Calculated properties

crystal	space group	case	method	remark	result
NbSi3C4	R3m	neutral Nb-on-Si antisite (site 1 of 3), 32-atom cell	r²SCAN	doubtful: the average over energy may be far from the value at the Fermi level itself, and can even change the other way	density of states within about 0.4 eV of the Fermi level 0.285 states/eV per atom
Ti₄S₂Se₃Te₃	P3m1, trigonal	antimony-on-tellurium substitution (SbTe) (site 3 of 3), 1-in-9 replacement	r²SCAN	-	density of states within about 0.4 eV of the Fermi level 0.550 states/eV per atom
WNbS₂Se₂	P3m1, trigonal	neutral selenium vacancy (VSe) (next to 3 Nb), 24-atom simulation cell	LDA	-	density of states within about 0.4 eV of the Fermi level 0.263 states/eV per atom
Mo₃ReS₈	Pmm2, orthorhombic	bismuth-on-molybdenum substitution (BiMo) (site 1 of 3), 1-in-6 replacement	GGA-PBEsol	-	density of states within about 0.4 eV of the Fermi level 0.405 states/eV per atom
CoNi₃Si₈	P4/mmm, tetragonal	-	LDA	-	density of states within about 0.4 eV of the Fermi level 0.197 states/eV per atom
alpha-stannous oxide	P4/nmm, tetragonal	hydrogen-on-oxygen substitution (HO), 5% H doping, -0.75% biaxial strain in the (001) plane	r²SCAN+D3(BJ)-ATM	-	density of states within about 0.4 eV of the Fermi level 0.074 states/eV per atom
NiAl₇	P-1, triclinic	-	r²SCAN	-	density of states within about 0.4 eV of the Fermi level 0.403 states/eV per atom
NaAu₂	Fd-3m, cubic	platinum-on-gold substitution (PtAu), with 25% platinum	LDA	-	density of states within about 0.4 eV of the Fermi level 0.295 states/eV per atom
Sn5Si9	Cm	-	BLYP	-	density of states within about 0.4 eV of the Fermi level 0.058 states/eV per atom
GeC (germanium carbide)	C2, monoclinic	-	GFN1-xTB (tight binding)	-	density of states within about 0.4 eV of the Fermi level 0.300 states/eV per atom
HfZr3N4	Pmmm	Bi substituting for Zr (site 1 of 2), 16.7% Bi	SCAN	-	density of states within about 0.4 eV of the Fermi level 0.298 states/eV per atom
TaWSe₄	P-6m2, hexagonal	antimony-on-selenium substitution (SbSe) (next to 3 W), +0.5% biaxial strain in the (0001) plane, 1/16 doping	GGA-PBE	doubtful	density of states within about 0.4 eV of the Fermi level 0.454 states/eV per atom
TiGeSi (100)	Fdd2, orthorhombic	6.1-Å-thick slab	r²SCAN	-	density of states within about 0.4 eV of the Fermi level 0.676 states/eV per atom
alpha-germanium	-	substitutional arsenic (AsGe), 1-in-32 replacement	MS2	-	density of states within about 0.4 eV of the Fermi level 0.191 states/eV per atom
Zr₂N	P4₂/mnm, tetragonal	-	GGA-PBEsol	-	density of states within about 0.4 eV of the Fermi level 0.509 states/eV per atom
Ti₃C₂Si	P6₃/mmc, hexagonal	nitrogen-on-carbon substitution (NC), with 8.33% nitrogen	r²SCAN	-	density of states within about 0.4 eV of the Fermi level 0.308 states/eV per atom
CrMoCN	P-6m2, hexagonal	silicon-on-carbon substitution (SiC), 1-in-8 replacement	r²SCAN	-	density of states within about 0.4 eV of the Fermi level 0.426 states/eV per atom
B2 CoFe	Pm-3m, cubic	neutral iron vacancy (VFe), 32-atom simulation cell	PW91	-	density of states within about 0.4 eV of the Fermi level 0.690 states/eV per atom; spin polarisation near the Fermi level -54.05 %; net spin moment of the cell 68.08 μB; largest spin moment on one atom 2.714 μB
Li₄MgHg₂Ge	R3m, rhombohedral	-	vdW-DF	-	density of states within about 0.4 eV of the Fermi level 0.236 states/eV per atom
ordered Sn₀.₂₅Si₀.₂₅Ge₀.₅	R3m, rhombohedral	aluminum-on-tin substitution (AlSn), biaxially strained by +3% in the (0001) plane ({111} in cubic notation), substituted fraction 1/7	GGA-PBE	-	density of states within about 0.4 eV of the Fermi level 0.152 states/eV per atom
Ni₃RuSi₈	Pm-3m, cubic	neutral silicon vacancy (VSi), 24-atom simulation cell	r²SCAN	-	density of states within about 0.4 eV of the Fermi level 0.308 states/eV per atom
LuNi₄P₂	P4₂/mnm, tetragonal	-	GGA-PBEsol	-	density of states within about 0.4 eV of the Fermi level 0.673 states/eV per atom
PtHgIn	P3m1, trigonal	cadmium-on-indium substitution (CdIn) (site 3 of 3), 1-in-12 replacement	optB86b-vdW	-	density of states within about 0.4 eV of the Fermi level 0.386 states/eV per atom
HgLi3	Fm-3m	-	PW91	-	density of states within about 0.4 eV of the Fermi level 0.411 states/eV per atom